Simulation summary

crystal	space group	system	method	remark	result
α-cristobalite SiO2(101) surface with 4.9 single silanol groups per nm²	-	Br atom (in Br2Sb; bonded to Sb; one of 2 alike) of the adsorbed product of the step O-H* + SbBr3 → O-SbBr2* + HBr, coverage 0.61 per nm²	r2SCAN on r2SCAN+rVV10 geometries	the product may have lower forms	Q_Bader of Br (ground state) -0.48 e; range of initial-state Br 3d5/2 core-level shifts among like atoms (max − min) 0.11 eV
Cl interstitial in an amorphous Ga-Zn mixed oxide (Ga:Zn = 1:2 by moles of metal)	-	at a site where it rests at charge -1 as a chloride ion, with Cl bonded to Zn at 2.30 Å, Zn at 2.38 Å, Fermi level at the conduction band minimum, against ½Cl2	r2SCAN	a learned potential made the glass; not checked against measurements; one site in one model; may include the glass's own relaxation; includes a lasting rearrangement of the glass	E_f (q = -1) -1.81 eV
Ti vacancy in a stack of amorphous ZrO2 between TiN(001) electrodes with 5.2 more O per nm²	-	in the electrode's outer plane at interface 1, at a site bonded to 5 N + 1 O, 8.6×10¹³ per cm²	r2SCAN	one site in one model; includes another atom's leaving its site; includes a wider rearrangement of the stack; not checked against measurements	ΔHf at the metal electrode's Fermi level, hcp Ti reference 4.59 eV
an extra Be atom in organosilicate glass (SiCOH) with two methyl groups to three Si	-	Fermi level at mid-gap	PBEsol on r2SCAN geometries	not checked against measurements; the glass is a bond-switching model; no lower charge was tried	minimum-energy charge state q 0.00 e
a regular O atom (as a self-trapping site) near the interface of SiO2 on the polar faces of 4H-SiC	-	0.9 Å into the amorphous SiO2 from interface 1, the Si face, (0001), of 4H-SiC against SiO2, at a site bonded to 2 Si	HSE06	one site in one model; shallow levels aren't counted	equilibrium defect charge for any Fermi-level position in the band gap of 4H-SiC 0.00 e
β-Si3N4	-	H–H defect pair (H(i)–H(i)), net spin 1 μB at charge -1 and 0 μB at charge -2, in a metastable form at charge -2	r2SCAN	one charge is never the lowest (negative U); the pair isn't bound at some charges; such values missed their lab check	lattice relaxation energy in charge state -1, starting from the relaxed structure of charge state -2 2.01 eV; mean number of phonons emitted (Huang–Rhys factor) on relaxing in charge state -1 from the charge -2 geometry 41; effective harmonic phonon energy of the q = -1 potential energy curve in the -1/-2 configuration coordinate diagram 45 meV; effective harmonic phonon energy of the q = -2 potential energy curve in the -1/-2 configuration coordinate diagram 52 meV; PL band width W(0 K) for hole capture by the -2 state 0.80 eV
sapphire (Al2O3)	-	Rh interstitial (Rh(i)), charge +1, spin 1, about S6 symmetry, nucleus: Al with 6 O at 1.85 to 1.97 Å, 6.61 Å from the atom with the most spin, mean of 6 alike	PBEsol on HSE06 geometries	the isotropic part lacks core polarization	isotropic component of the aluminum-27 hyperfine interaction 0.76 MHz; ²⁷Al dipolar hyperfine coupling b (A∥ = a_iso + 2b) 0.11 MHz
zinc-blende ZnSe	F-43m	H on Se's site, charge +1, H relaxed off the site, no free-carrier scattering, 1e20 defects/cm³	PBEsol (partly with r2SCAN force constants) + T-matrix and Boltzmann transport	the same calculation in r2SCAN missed its lab check on dopants that give free carriers	κ_lat at 300 K with the defects modeled as pure mass disorder 16.3 W m-1 K-1
polar o-phase of ZrO2 (Pca2₁)	-	clamped to the polar phase's (101) plane at -3% biaxial strain, in its own lowest orientation	PBEsol	not checked against measurements	shortest edge length of the pseudo-cubic unit cell 4.899 Å; intermediate axis length of the pseudocubic unit cell 5.064 Å; largest of the three pseudocubic cell lengths 5.259 Å
F on Te's site in free-standing monolayer GaTe	-	-	rev-vdW-DF2	its spin or shape changed in this method; such values missed their lab check	ε(0/−) − Ev 1.01 eV; Ec − ε(0/−) 0.44 eV; Fermi-level position of the 0/-1 charge-state transition, with the vacuum level as zero -4.49 eV
amorphous indium gallium zinc oxide with an atomic ratio of In:Ga:Zn = 1:1:2	-	Zn atom (bonded to 4 O; 3.14 Å from the defect) at an O vacancy (charge +2; the missing O was bonded to 1 Ga and 2 Zn; nearest metals Zn at 2.4 Å, Zn at 2.5 Å, Ga at 3.0 Å, Zn at 3.1 Å and Ga at 3.3 Å)	LAK on r2SCAN geometries	such values missed their lab check; a learned potential made the glass	electric quadrupole interaction constant C_Q(⁶⁷Zn) 21.1 MHz
ruthenium atom replacing selenium in a free-standing 2H-MoSe2 monolayer	-	-	dielectric-dependent range-separated hybrid r2SCAN	such values missed their lab check	ε(+/0) − Ev 0.65 eV; Ec − ε(+/0) 1.79 eV; Fermi-level position of the +1/0 charge-state transition, with the vacuum level as zero -5.33 eV; ε(0/−) − Ev 2.02 eV; Ec − ε(0/−) 0.41 eV; Fermi-level position of the 0/-1 charge-state transition, with the vacuum level as zero -3.96 eV
MgO	Fm-3m	Fe on Mg's site, charge +2, spin 2, about D4h symmetry, nucleus: Mg with 6 O at 2.05 to 2.16 Å, 3.01 Å from the atom with the most spin, mean of 8 alike	DD-PBE0 on HSE06 geometries	-	magnesium-25 quadrupole coupling constant eQV_zz/h 2.42 MHz; Voronoi atomic spin population ρ 0.000 electrons
splitting of surface-bound WOCl4 into adsorbed WCl4 and one oxygen adatom on the silicon-terminated (112) face of tetragonal WSi2 precovered with 7.2 hydrogen atoms per square nanometer	-	1.24 nm² cell	harmonic transition-state theory on r2SCAN+rVV10//rev-vdW-DF2	the same calculation in rev-vdW-DF2 missed its lab check on clean surfaces' barriers; the layer rearranges into a higher form than its reference, and a lower one may exist; any barrier to entering the layer is left out; DFT didn't follow the whole path; may be too fast, as any rise to the separated fragments isn't counted	log10(sr) at 300 °C, with sr the reactive sticking coefficient without blocking by the layer -0.3
aqueous-phase scission of the germanium–oxygen bond in GeH(SiH3)2-OH (a molecular model for SiGe) by the HF2⁻ ion	-	3 further explicit waters, etchant at 1 mol/L, associative path	ωB97M-V/C-PCM//B3LYP-D4	this method missed its lab check	G(reactant complex) − G(separated reactants) at 25 °C 22.5 kJ/mol; ΔG of the first intermediate (adduct) vs. separated reactants at 25 °C 33.3 kJ/mol; ΔG‡ of TS2 (2 H transfers) measured from the separated reactants at 25 °C 50.3 kJ/mol; ΔG(IM2) relative to isolated reactants (adduct, T = 25 °C) 20.4 kJ/mol; Gibbs free energy change from the separated reactants to the product complex at 25 °C 8.8 kJ/mol
W2C	P-31m	Cl at a vacancy trap on the C sublattice, the lowest of the inequivalent C sites, Cl next to 6 W and 7 C	r2SCAN	-	smallest ħω of the three localized Cl modes in a rigid host lattice 31 meV; energy quantum of the second-highest of the three localised chlorine vibrations with the host held fixed 39 meV; ħω_max of the three Cl modes (fixed host) 39 meV
Rh	Fm-3m	(111) cleavage with Ni replacing Rh atoms at the fracture plane, 4.0 Ni per nm² or 1 per 4 primitive cells of the plane, neutral cell, cut between atomic planes 2.19 Å apart	r2SCAN	not checked against measurements; r2SCAN probably overstates the clean faces' magnetism	relaxed W_sep (total for the two surfaces) 4.45 J m-2
melt-quenched amorphous InGaZnO4 (quench rate 3 K/ps)	-	O atom (bonded to 1 In and 2 Ga; 3.41 Å from the defect) at an O vacancy holding one H (charge +1; as H on metal; the missing O was bonded to 1 In, 1 Ga and 1 Zn; nearest metals Zn at 1.8 Å, In at 2.0 Å, Ga at 2.5 Å, Ga at 3.3 Å and In at 3.7 Å)	HSE06 on r2SCAN geometries	such values missed their lab check; a learned potential made the glass	¹⁷O quadrupole coupling C_Q (eQV_zz/h) 5.74 MHz
2H-AlN	-	Ca–Ti defect pair (Ca(Al)–Ti(Al)), charge 0, atom: N with 1 Ti at 1.85 Å, 2 Al at 1.87 Å and 1 Ca at 2.23 Å, 1.9 Å from the defect	PBEsol ΔSCF on r2SCAN geometries	such values missed their lab check	ΔEB(N 1s) relative to the perfect crystal -0.24 eV
bare C54-TiSi2(001)	-	C atom (in C3H8N; bonded to 3 H and C) of reacted Ti(NEtMe)4 (split into C9H24N3Ti (on Si and Ti) and C3H8N (on Ti)), coverage 0.64 per nm²	r2SCAN+rVV10	the thin slab distorts; the surface is metastable, as it has a lower form; other products may be lower	carbon–hydrogen bond length 1.09 Å; bond length d(C-C) 1.53 Å; vertical position with respect to the top non-H surface atom prior to adsorption 3.4 Å
wurtzite GaN with Mg on 16.7% of the cation sites and Ge on 16.7% of the cation sites	-	stress-free, one quasi-random Ga32Mg8Ge8N48 cell, uniform polarization reversal through the layered hexagonal structure	PBEsol	the same calculation in r2SCAN+rVV10 missed its lab check; real films switch at far lower fields	theoretical intrinsic coercivity from the steepest slope of the polarization-reversal path, forward 38.2 MV/cm; backward-switching intrinsic Ec, from the steepest gradient of the energy–polarization path 38.5 MV/cm
amorphous indium gallium zinc oxide with an atomic ratio of In:Ga:Zn = 3:2:1	-	In atom (with a share of the trapped electrons; neighbours O at 2.11, 2.18 and 2.21 Å; nearest metal In at 2.88 Å; 1.95 Å from the defect) at an O vacancy holding one H (charge -1; as H on metal; the missing O was bonded to 3 In; nearest metals In at 1.9 Å, In at 2.0 Å, In at 2.4 Å, In at 3.0 Å and Ga at 3.5 Å)	r2SCAN	not checked against measurements; a learned potential made the glass; metals trap two of the electrons, and in HSE06 such forms are almost never as stable as charge +1; without the cell's charged background, about 0.2 eV higher per unit of positive charge; with the core hole its sign may differ	In 1s binding energy shift without final-state effects, relative to the In average in the defect-free film 0.42 eV; In 1s binding energy shift without final-state effects, relative to the same atom in the absence of the defect 0.17 eV
the gas-phase ion-pair formation e⁻ + GeMe2(OMe)2 → GeMe(OMe)2⁺ + CH3⁻ + e⁻	-	-	CCSD(T)//ωB97X-D3(BJ)	not checked against measurements	minimum energy thermochemically required for the reaction at 0 K 10.00 eV
fragmentation of adsorbed CH2CH2NCH2 into C2H4 and CH2N adspecies on Al-terminated Ni2Al3(10-11)	-	-	harmonic transition-state theory on optB88-vdW//rev-vdW-DF2	the same calculation in rev-vdW-DF2 missed its lab check on barriers	log₁₀ of the forward rate constant kf (s⁻¹) at 200 °C 4.9; log₁₀ of the forward rate constant kf (s⁻¹) at 300 °C 6.5; log₁₀ of the forward rate constant kf (s⁻¹) at 400 °C 7.6; log10 of the reverse rate coefficient in s⁻¹ per surface site at 300 °C, for unit coverages of the reacting species -2.5
Na on Nb's site in amorphous Ni60Nb40	-	mean over sites	PBEsol on r2SCAN geometries	the same calculation in r2SCAN missed its lab check; a learned potential made the glass; only 1 site gave a value; sites were chosen for an easy hop of the host's atom	activation energy offset from niobium self-diffusion by vacancy hopping (migration energy difference minus vacancy binding energy) -0.53 eV
elementary step Al(CH3)3Cl* + * → Al(CH3)3* + Cl* on Ni(111)	-	-	harmonic transition-state theory on RPBE//rev-vdW-DF2	further bonds break past the saddle	log10 of the reverse rate coefficient in s⁻¹ per surface site at 300 °C, for unit coverages of the reacting species 7.8
amorphous In-Ga-Zn oxide (In:Ga:Zn = 2:1:1)	-	O atom (bonded to 1 In, 2 Ga and 1 Zn; 2.86 Å from the defect) at interstitial H (charge -1; as a hydroxyl; nearest metals Zn at 2.6 Å, Ga at 2.7 Å, In at 2.7 Å, In at 2.7 Å and Zn at 3.1 Å)	LAK on r2SCAN geometries	such values missed their lab check; a learned potential made the glass; it may ionize in a larger cell; metals trap two of the electrons, and in HSE06 such forms are almost never as stable as charge +1	¹⁷O quadrupole coupling C_Q (eQV_zz/h) -1.40 MHz
the reaction AlH2(EtCp)* → AlH2* + (EtCp)* on Al/Co-terminated CoAl(110)	-	-	harmonic transition-state theory on optB88-vdW//rev-vdW-DF2	the same calculation in rev-vdW-DF2 missed its lab check on barriers; an adsorbate's ring lies on the surface, and has nearly left its metal; the saddle has no imaginary mode on a rigid slab	log₁₀ of the forward rate constant kf (s⁻¹) at 200 °C 7.0; log₁₀ of the forward rate constant kf (s⁻¹) at 300 °C 8.1; log₁₀ of the forward rate constant kf (s⁻¹) at 400 °C 8.9
β-Ga2O3	C2/m	Ga-site Be (Be(Ga)), on the Ga site with 4 O neighbours at a mean 1.84 Å, net spin 1 μB at charge 0 and 0 μB at charge -1	r2SCAN	the host also self-traps holes; such energies were too low in their lab check	vertical excitation energy from the VBM to the defect level, initial charge state 0 1.58 eV
cubic GaAs	-	S–H defect pair (S(As)–H(i)), charge +1, spin 1/2, about C3v symmetry, nucleus: Ga with 4 As at 2.44 to 2.45 Å, 6.78 Å from the atom with the most spin, mean of 3 alike	PBEsol on HSE06 geometries	this charge is never the stable one	Voronoi atomic spin population ρ 0.017 electrons
Ru interstitial in a-Sc2O3	-	charge 0, mean over cells	r2SCAN	a learned potential made the glass	Bader charge of Ru at the start of migration 0.27 e; net spin moment at the start of migration 0.0 Bohr magnetons; first-neighbor distance of Ru at the starting point of the migration path 2.08 Å; host strain energy at the start of the migration path 1.32 eV
H-free amorphous silicon oxycarbide with 9 at.% C (Si42C10O64 model)	-	reaction Si-C + CH3OH → Si-OCH3 + H-C of one molecule with one Si-C bond, at one 1.95 Å bond picked as typical, with the attacked Si bonded to 2 O and 2 C, and the leaving C to 4 Si at angles of 96°, 103° and 127° to the bond	PBE0-D3(BJ) on r2SCAN+rVV10 geometries	the glass is a bond-switching model	calculated Eg (Γ point, unreacted cell without the molecule) 7.16 eV; calculated Eg (supercell, Γ, pre-reaction complex) 6.96 eV; calculated zone-centre energy gap of the cell at the reaction's saddle point 6.91 eV; calculated zone-center band gap of the reacted supercell 7.19 eV